Calculated properties

r2SCAN ΔSCF on r2SCAN+rVV10 geometries run on adsorbate-free β-Si3N4(0001), Br atom (bonded to H, and to Si of the surface) of intact adsorbed HBr, at a coverage of 0.67/nm² (remark: its lab check passed, but had no case like this; the surface is metastable, as it has a lower form; at best metastable, as a reacted form is lower) finished: BE(Br 3d5/2) relative to E_vac of the surface prior to adsorption (single-line experimental calibration) = 77.47 eV